DFT results

* ZrO2 with the monoclinic P21/c structure, Ca acceptors on 3.12% of the cation sublattice, O-site vacancies (1.56%) providing charge compensation, clamped to the polar phase's (001) plane at +1% biaxial strain, in its own lowest orientation, one quasi-random Zr31CaO63 cell: DFT-PBEsol (remark: not checked against measurements) mean static dielectric constant at fixed strain 21.2, out-of-plane static permittivity at fixed strain, long axis along the film normal and twofold axis in plane 17.5, average high-frequency dielectric constant ε∞ 5.25, smallest eigenvalue of the static εr tensor at zero strain change 17.3, intermediate principal static dielectric constant at constant strain 23.0, largest principal static dielectric constant at fixed strain 23.4